With r2SCAN+rVV10, we obtain for Cs2KAmCl6 (Fm-3m) a density-of-states mass of conduction electrons of 5.3 m_e, an effective density of states at the conduction band edge at 300 K of 3.1e+20 cm^-3, a CB1–CB2 separation within the CBM spin channel of 3.28 eV, an energy separation to the opposite-spin conduction band minimum of 2.56 eV, an effective mass of holes of 33 m_e and an effective hole mass for density of states calculations of 12 m_e.